crystal, case, method, remark, result
NiCl2(10-14), "ligand transfer Cl* + CH3COOH → CH3COO* + HCl, which hands CH3COO to a top Ni atom (originally bonded to 5 Cl), 1.44 nm² cell", RPBE//r2SCAN+rVV10, not checked against measurements, "reactant adsorption energy before reaction (negative means binding) -0.34 eV; energy change of reaction, separated reactants to products after desorption 0.63 eV; final-state energy before desorption, relative to the separated reactants 1.00 eV; desorption energy (E_des) of the gas-phase product -0.37 eV"
β-Si3N4(0001) with a mixed termination of 6.0 NH and 6.0 F per nm², "etch step (*N)SiF3 + H(g) → *N• + SiHF3(g) (H• breaking the last Si-N back bond, from the Si side; once the site has reacted with 2 HF), 1.50 nm² cell", HSE06-D3(BJ)//r2SCAN+rVV10, not checked against measurements, E_ads of the reactant (negative if bound) -0.03 eV; ΣE(isolated products) − ΣE(isolated reactants) 0.92 eV; adsorbed product complex energy with respect to the isolated reactants 0.51 eV; desorption energy of the gas-phase product 0.41 eV
otherwise Cl-passivated Ge(001)-2×1 surface, "reaction SiH3Cl(g) → SiH2Cl* + H* (dissociative adsorption) at the two atoms of one dimer (bare Ge and bare Ge), 2.56 nm² cell", RPBE//r2SCAN+rVV10, not checked against measurements, "reactant adsorption energy (negative if bound) 0.00 eV; reaction energy with the separated reactants as the zero of energy, to the product -0.78 eV"
"Si(111), with one Cl on each top Si atom", "etch step (*Si)3SiCl + F(g) → Si-F-Si, with the radical bridging the two atoms whose bond has parted (F• breaking the Si-Si back bond), 1.15 nm² cell", rev-vdW-DF2//r2SCAN+rVV10, "not checked against measurements; the gas has taken charge in one state, which semilocal DFT tends to put too low", reactant adsorption energy before reaction (negative means binding) -0.87 eV
m-ZrO2(-111) fluorinated to 18.0 F per nm², "ligand transfer F* + SiCl4 → Cl* + SiFCl3, which hands Cl to a top Zr atom (originally bonded to 5 F and 3 O; already with 2 Cl in place of as many F), 1.33 nm² cell", ωB97M-V//r2SCAN+rVV10, "not checked against measurements; the starting surface has a lower form; the surface is metastable, as it has a lower form", "reactant adsorption energy before reaction (negative means binding) -0.54 eV; energy change of reaction, separated reactants to products after desorption 0.25 eV; final-state energy before desorption, relative to the separated reactants -0.15 eV; desorption energy (E_des) of the gas-phase product 0.40 eV"
clean GaAs(111)A-2×2, "reaction CCl4(g) → CCl3* + Cl* (dissociative adsorption; CCl3 goes to the As atom and Cl to the Ga atom) at two bonded surface atoms (bare Ga and bare As), 1.66 nm² cell", r2SCAN+rVV10, not checked against measurements, "reactant adsorption energy (negative if bound) -0.42 eV; reaction energy with the separated reactants as the zero of energy, to the product -0.81 eV"
ZnF2(110), "ligand transfer F* + HCOOH → HCOO* + HF, which hands HCOO to a top Zn atom (originally bonded to 5 F), 1.65 nm² cell", HSE06-D3(BJ)//r2SCAN+rVV10, not checked against measurements, "reactant adsorption energy before reaction (negative means binding) -1.32 eV; final-state energy before desorption, relative to the separated reactants -0.74 eV; overall reaction energy for the lowest-energy surface structure found, separated reactants to separated products -0.54 eV"
"hydroxylated α-cristobalite SiO2(101) (single silanols, 4.9 OH/nm²)", "reaction In-O-H* + SiCl4 → In-O-SiCl3* + HCl (next cycle's ligand exchange; following O-H* + InMe3 → O-InMe2* + CH4 and then O-InMe2* + H2O → O-InMe(OH)* + CH4 and then O-InMe(OH)* + H2O → O-In(OH)2* + CH4; the grafted In is bonded to one O and one OH of the surface), 1.63 nm² cell", HSE06-D3(BJ)//r2SCAN+rVV10, not checked against measurements; the starting surface has a lower form, "E_ads before reaction (negative = bound) -0.58 eV; reaction energy at the best site found, after byproduct desorption and relative to the separated reactants -0.72 eV"